First-principles data

Calculations on the reaction BH3(g) → BH2* + H* (dissociative adsorption; BH2 goes to the C atom and H to the Si atom) at an atom of a step's edge and a top atom bonded to it (bare C and bare Si) on otherwise H-terminated 4H-SiC(0001) with bilayer steps (A = 2.62 nm² per surface cell) with rev-vdW-DF2//r2SCAN+rVV10 (remark: not checked against measurements; the adsorbed state is at another site) yield an adsorption energy before reaction (negative if bound) of -1.10 eV. Calculations on gaseous Al(C5Me5)Me2 (name: dimethyl(pentamethylcyclopentadienyl)aluminium) with ωB97X-D3(BJ) yield a shortest Al-C distance (center to ligand) of 1.972 Å, a longest Al-C distance (center to ligand) of 2.284 Å, a C-Al-C angle of 109 degrees and a C-Al-C5Me5 angle of 126 degrees. Calculations on In on Zr's site in HfZrO4 (P21) (an ordered alloy) with r2SCAN with HSE06 band edges + a polaron self-interaction correction (remark: a charge may not be stable; this method missed its lab check on levels) yield a zero phonon line (electron capture at charge 0) of 4.86 eV, a relaxation energy (electron capture at charge 0) of 1.07 eV, a mean phonon energy (electron capture at charge 0) of 50 meV, a lower bound on the Huang Rhys factor (electron capture at charge 0) of 21.4, a classical barrier to nonradiative capture (electron capture at charge 0) of 3.38 eV and an emission width at 300 K (electron capture at charge 0) of 0.63 eV. With r2SCAN ΔSCF, we obtain for an O atom (of a hydroxyl; neighbours Ga at 1.98 Å (which has 5 O), In at 2.14 Å (6 O); H at 0.988 Å; 0.99 Å from the defect) at interstitial H (charge -1; as a hydroxyl; nearest metals Ga at 2.5 Å, In at 2.6 Å, Zn at 2.8 Å, Zn at 2.9 Å and In at 3.1 Å) in InGaZnO4 (amorphous) (remark: a learned potential made the glass; it may ionize in a larger cell; metals trap two of the electrons, and in HSE06 such forms are almost never as stable as charge +1; without the cell's charged background, about 0.2 eV higher per unit of positive charge) a core-level O 1s binding-energy shift (relative to its element's mean in the defect-free film) of 0.80 eV. Calculations on hexagonal ZrPtAl (P-62c) (r2SCAN-optimized geometry) with LAK yield a ballistic conductance per area (across the (0001) plane) of 0.457 ×10¹⁵ S/m², a ballistic conductance per area (across the (10-10) plane) of 0.210 ×10¹⁵ S/m², a ballistic conductance per area (across the (11-20) plane) of 0.214 ×10¹⁵ S/m² and a ballistic conductance per area (across the (10-11) plane) of 0.336 ×10¹⁵ S/m². Calculations on an N vacancy in the near-interface region of a SiO2/Si3N4 heterostructure (6.2 Å deep in the a-Si3N4 layer measured from interface 2, bonded to 3 Si) with HSE06 (remark: one site in one model; a metastable level; this method missed its lab check; includes rebonding) yield a vertical level above valence band of amorphous Si3N4 (charge -2 to -1) of 1.44 eV, a relaxation energy after the vertical transition (charge -2 to -1) of 1.84 eV and a mass-weighted displacement ΔQ between the charge states (-1/-2) of 13.2 amu^½ Å. Calculations on the gas-phase dissociative ionization e⁻ + V(OiPr)2 → V(OiPr) + OiPr⁺ (rearranged) + 2 e⁻ with ωB97M-V//ωB97X-D3(BJ) (remark: not checked against measurements) yield a thermochemical threshold energy at 0 K of 10.37 eV. Calculations on Ge-doped monoclinic Hf0.5Zr0.5O2 (P21/c) with 6.25% of cation sites substituted (in-plane cell vectors of the polar phase's (111) plane scaled by -2% biaxial strain, own orientation of lowest energy, one special quasi-random Hf15Zr15Ge2O64 cell) with r2SCAN (remark: not checked against measurements; the monoclinic phase is strongly distorted) yield a shortest edge of the pseudocubic cell of 5.048 Å, a middle edge of the pseudocubic cell of 5.151 Å and a longest edge of the pseudocubic cell of 5.368 Å. Calculations on gaseous Co(CO)2⁻ (singlet, anion of: dicarbonylcobalt) with r2SCAN-D4//ωB97X-D3(BJ) (remark: a ground state's spin is unsure) yield an electronic energy of the triplet relative to the singlet of 0.06 eV. Calculations on butanal adsorbed on dried amorphous SiO2, with strained, exposed Si and 1.4 free OH per nm² (molecularly adsorbed at 0.69 per nm²) with rev-vdW-DF2//r2SCAN+rVV10 (remark: the same calculation in r2SCAN+rVV10 missed its lab check; one small patch, and a learned potential made the glass; the surface is metastable, as it has a lower form; at best metastable, as a reacted form is lower in r2SCAN+rVV10) yield an adsorption energy (negative if bound) of -1.17 eV. Calculations on a Ru-on-Hf substitution in CdI2-type hafnium disulfide with HSE06 yield an emission width at 300 K (electron capture at charge 0) of 0.33 eV. Calculations on the recoil ejection of CuCl from the surface of surface obtained by adding 4.6 Cl atoms per nm² to bare Cu(111) (kick along the outward normal to the group CuCl as a whole with ligands that it shared with its neighbours, which has 9 Cu-Cu and 2 Cl-Cu bonds to the surface and whose Cu lies 1.82 Å below the highest atom, 0.66 nm² cell at 0 K, one trajectory after a recoil of 5.135 eV) with r2SCAN molecular dynamics yield a gain in potential energy (at 182.85 fs) of 4.23 eV. With PBEsol on r2SCAN geometries, we obtain for the model's 2 Hf atoms bonded to five O and one W in the amorphous HfO2 in a stack of metal-insulator-metal structure with W(110) electrodes and an amorphous HfO2 dielectric (remark: atoms' shifts narrowly missed their lab check; one small model of the interface; the stack has a lower, rebuilt form; the shift's zero is unsure by a few tenths of an eV; the frozen core made Hf's shifts 21% too large in test molecules) a mean initial-state Hf 4f binding-energy shift (relative to the mean line 3 to 5.5 Å from the metal in the amorphous HfO2) of -0.36 eV, a lowest initial-state Hf 4f binding-energy shift (relative to the mean line 3 to 5.5 Å from the metal in the amorphous HfO2) of -0.61 eV and a highest initial-state Hf 4f binding-energy shift (relative to the mean line 3 to 5.5 Å from the metal in the amorphous HfO2) of -0.10 eV. With scalar-relativistic r2SCAN, we obtain for an isolated pair of neutral Re and Au atoms (lowest electronic state found, spin-unrestricted) an expectation value of S² (1 Å apart) of 6.01, an expectation value of S² (1.1 Å apart) of 6.01, an expectation value of S² (1.2 Å apart) of 2.01, an expectation value of S² (1.3 Å apart) of 2.01, an expectation value of S² (1.4 Å apart) of 2.02 and an expectation value of S² (1.5 Å apart) of 2.01. With binary-encounter-Bethe (BEB) theory on Hartree-Fock orbitals with an ωB97M-V threshold, we obtain for gaseous SiMe(OSiH3) (name: methyl(siloxo)silicon) (remark: not checked against measurements) a peak total electron-impact ionization cross section of 11.5 Å² and an electron energy at the peak of the ionization cross section of 68 eV. Calculations on a P-on-Si substitution in beta-silicon nitride (M_tot = 0 μ_B at q = -1, M_tot = 1 μ_B at q = -2) with DD-r2SCAN (remark: it has rearranged away from the named sites; one charge is never the lowest (negative U); such values missed their lab check) yield a relaxation energy (charge -1, from the geometry of charge -2) of 2.22 eV, a Huang Rhys factor (charge -1, from the geometry of charge -2) of 30, an effective phonon energy (charge -1, along the -1/-2 configuration coordinate) of 70 meV, an effective phonon energy (charge -2, along the -1/-2 configuration coordinate) of 38 meV and an emission width at 0 K (hole capture at charge -2) of 0.67 eV. With r2SCAN+rVV10, we obtain for InMe3 adsorbed on hydroxylated hexagonal La2O3(0001), with 10.0 OH per nm² (coverage 0.83 per nm², intact) (remark: one of several forms of this termination; the surface is metastable, as it has a lower form; a bond of the surface opens) a net Bader charge on the adsorbate of -0.09 e and a vacuum level shift on adsorption of 0.67 eV. With r2SCAN+rVV10//rev-vdW-DF2, we obtain for the elementary step C2H2_ad → 2 CH_ad on Si-terminated NiSi2(111) (remark: not checked against measurements) a reaction energy (each species adsorbed separately) of 1.45 eV. Calculations on one Ga atom on a free-standing pristine WS2 monolayer with the trigonal prismatic 1H structure (at the saddle point for penetration through the sheet) with r2SCAN+rVV10 yield a distance from the sheet's mid-plane of 0.90 Å, a Bader charge of Ga of 0.74 e, a Hirshfeld moment of Ga of 0.04 μB, a net spin moment of 1 μB, a shortest Ga-S distance of 2.12 Å and a shortest Ga-W distance of 2.36 Å. With PBEsol on rescaled r2SCAN geometries, we obtain for an unsupported nanowire of diameter 0.43 nm with its axis along [110], made of cubic zirconium nitride (Fm-3m) (modeled as a periodic Zr2N2 cell of 4 atoms) (remark: this method missed its lab check on elements' work functions; counted from a Fermi level inside its gap) a work function of 3.49 eV. With PBEsol, we obtain for polar orthorhombic Hf0.5Zr0.5O2 (space group 29) with cation-site Mg at 3.12% and compensating O vacancies on 1.56% of the O sublattice (stress-free, Zr16Hf15MgO63 SQS supercell, one configuration) (remark: not checked against measurements) a Hill bulk modulus of 207 GPa and a Hill shear modulus of 101 GPa. With r2SCAN, we obtain for a single H trapped at an O vacancy in amorphous In–Zn–O with an In:Zn cation ratio of 1:3 (site-averaged, E_F at the CBM, relative to ½O2 and ½H2) (remark: a learned potential made the glass; not checked against measurements; some of its traps are shallow in r2SCAN, and may ionise in a larger cell) a formation energy (charge -1) of 5.21 eV. Calculations on Hf on Ti's site in rutile TiO2 (P42/mnm) (charge 0, atom: O with 2 Ti at 1.94 to 1.95 Å and 1 Hf at 2.05 Å, 2.1 Å from the defect) with r2SCAN ΔSCF (remark: such values missed their lab check) yield a core-level O 1s binding-energy shift (relative to the perfect crystal) of 0.04 eV, an initial-state part of the O 1s shift (relative to the perfect crystal) of -0.15 eV and a final-state (screening) part of the O 1s shift (relative to the perfect crystal) of 0.19 eV. With r2SCAN-D4//ωB97X-D3(BJ), we obtain for the product complex of the gas-phase reaction Hf(CH3)2Cp2 + Si(OH)2(OSiH3)2 → Hf(OSi(OH)(OSiH3)2)(CH3)2Cp + CpH (singlet; second reactant: a molecular model of a geminal silanol; surface modeled: silica) (remark: not checked against measurements) an enthalpy at 298 K relative to the separated reactants of -48.1 kJ/mol.